When SrTi0.75Ge0.25O3/KNbO3 on SrTiO3(001) is calculated with a dielectric-dependent hybrid with spin–orbit coupling, the valence band offset ΔE_v (positive if lower in KNbO3) is 0.223 eV, the calculated E_g(SrTi0.75Ge0.25O3) is 3.57 eV and the calculated E_g(KNbO3) is 2.98 eV.
When the interface of β-Al1.5Ga0.5O3 with β-AlGaO3 grown on β-AlGaO3(001) is calculated with a dielectric-dependent hybrid with spin–orbit coupling (remark: this method failed a lab check: barrier for holes), the valence band offset ΔE_v (positive if lower in β-AlGaO3) is -0.181 eV.
When the interface of aluminum nitride with In0.1875Al0.8125N grown on AlN(0001) is calculated with HSE06 with spin–orbit coupling (remark: this method failed a lab check: barrier for holes), the valence band offset ΔE_v (positive if lower in In0.1875Al0.8125N) is -0.742 eV.
We ran a dielectric-dependent hybrid with spin–orbit coupling on the interface of PbSn0.5Ti0.5O3 with potassium niobate grown on PbSn0.5Ti0.5O3(001) and found that its valence band offset ΔE_v (positive if lower in KNbO3) is 0.638 eV, its calculated E_g(PbSn0.5Ti0.5O3) is 3.30 eV and its calculated E_g(KNbO3) is 2.88 eV.
We ran a dielectric-dependent hybrid with spin–orbit coupling on the interface of β-AlIn0.5Ga0.5O3 with β-Al1.5In0.25Ga0.25O3 grown on β-Ga2O3(001) (remark: this method failed a lab check: barrier for holes) and found that its valence band offset ΔE_v (positive if lower in β-Al1.5In0.25Ga0.25O3) is 0.355 eV.
When the interface of KTa0.5Nb0.5O3 with Y0.5Bi0.5ScO3 grown on KTa0.5Nb0.5O3(001) is calculated with a dielectric-dependent hybrid with spin–orbit coupling, the valence band offset ΔE_v (positive if lower in Y0.5Bi0.5ScO3) is -0.806 eV, the calculated E_g(KTa0.5Nb0.5O3) is 3.29 eV and the calculated E_g(Y0.5Bi0.5ScO3) is 4.20 eV.
When the interface of β-Al0.75Ga1.25O3 with β-AlGaO3 grown on β-Al1.5Ga0.5O3(−201) is calculated with a dielectric-dependent hybrid with spin–orbit coupling (remark: this method failed a lab check: barrier for holes), the valence band offset ΔE_v (positive if lower in β-AlGaO3) is 0.0837 eV.
When the interface of β-Al0.75In0.25GaO3 with β-Ga2O3 grown on β-Al0.25Ga1.75O3(−201) is calculated with a dielectric-dependent hybrid with spin–orbit coupling (remark: this method failed a lab check: barrier for holes), the valence band offset ΔE_v (positive if lower in β-Ga2O3) is 0.0661 eV.
We ran HSE06 with spin–orbit coupling on GaN/In0.0625Al0.5625Ga0.375N on GaN(10−10) (remark: this method failed a lab check: barrier for holes) and found that its valence band offset ΔE_v (positive if lower in In0.0625Al0.5625Ga0.375N) is 0.219 eV.
We ran a dielectric-dependent hybrid with spin–orbit coupling on AgTaO3/PbTiO3 on CaTiO3(001) and found that its valence band offset ΔE_v (positive if lower in PbTiO3) is -0.571 eV, its calculated E_g(AgTaO3) is 2.93 eV and its calculated E_g(PbTiO3) is 2.16 eV.
When the interface of Hg0.3125Zn0.6875S0.3125Se0.6875 with germanium grown on Ge(110) is calculated with HSE06 with spin–orbit coupling, the valence band offset ΔE_v (positive if lower in Ge) is -1.12 eV, the calculated E_g(Hg0.3125Zn0.6875S0.3125Se0.6875) is 1.50 eV and the calculated E_g(Ge) is 0.716 eV.
When Zn0.375Cd0.625S0.0625Se0.9375/Al0.6875Ga0.3125As0.5Sb0.5 on ZnS0.25Te0.75(110) is calculated with HSE06 with spin–orbit coupling, the valence band offset ΔE_v (positive if lower in Al0.6875Ga0.3125As0.5Sb0.5) is -1.08 eV, the calculated E_g(Zn0.375Cd0.625S0.0625Se0.9375) is 1.66 eV and the calculated E_g(Al0.6875Ga0.3125As0.5Sb0.5) is 1.57 eV.
When the interface of Ca0.5Pb0.5TiO3 with sodium tantalate grown on LaAlO3(001) is calculated with a dielectric-dependent hybrid with spin–orbit coupling, the valence band offset ΔE_v (positive if lower in NaTaO3) is 2.05 eV, the calculated E_g(Ca0.5Pb0.5TiO3) is 2.05 eV and the calculated E_g(NaTaO3) is 4.47 eV.
We ran a dielectric-dependent hybrid with spin–orbit coupling on the interface of K0.5Ag0.5Ta0.5Nb0.5O3 with strontium titanate grown on K0.5Ag0.5Ta0.5Nb0.5O3(001) and found that its valence band offset ΔE_v (positive if lower in SrTiO3) is 0.0170 eV, its calculated E_g(K0.5Ag0.5Ta0.5Nb0.5O3) is 3.11 eV and its calculated E_g(SrTiO3) is 3.40 eV.
When YScO3/Y0.5Bi0.5ScO3 on Y0.5Bi0.5ScO3(001) is calculated with a dielectric-dependent hybrid with spin–orbit coupling, the valence band offset ΔE_v (positive if lower in Y0.5Bi0.5ScO3) is -0.808 eV, the calculated E_g(YScO3) is 6.56 eV and the calculated E_g(Y0.5Bi0.5ScO3) is 4.20 eV.
When the interface of ZnS0.25Se0.375Te0.375 with indium phosphide grown on InP(110) is calculated with HSE06 with spin–orbit coupling, the valence band offset ΔE_v (positive if lower in InP) is 0.0301 eV, the calculated E_g(ZnS0.25Se0.375Te0.375) is 1.64 eV and the calculated E_g(InP) is 1.38 eV.